Calculated properties

r2SCAN+rVV10 gives In9SnTe6 [I4/m, No. 87] a N(E_F) of 0.28 per eV per atom. DFT-r2SCAN predicts that HfPd4Zn2Sn [P4/mmm] has a spectral reflectance R(λ) at 450 nm of 44 %, a spectral reflectance R(λ) at 550 nm of 44 %, a spectral reflectance R(λ) at 633 nm of 44 % and a spectral reflectance R(λ) at 650 nm of 46 %.